MACE-MPA-0+D3(BJ) (machine-learned potential) predicts that ordered Mg$_{0.5}$Zn$_{0.5}$Sn$_{0.5}$Si$_{0.5}$O$_3$ in R3 has an energy of mixing from Zn2SnSiO6 and Mg2SnSiO6 in the R3 structure of -6.285 meV/atom.